Computed values

Crystal & Space group & Method & Result \\
\hline
Mo$_3$S$_8$W & Pmm2 & rev-vdW-DF2 & calculated smallest direct gap 1.423 eV \\
Cs$_3$Ni$_2$O$_4$ & F222 & PBE+U & lattice constant a 6.379 Å; lattice constant b 12.16 Å; lattice constant c 18.21 Å \\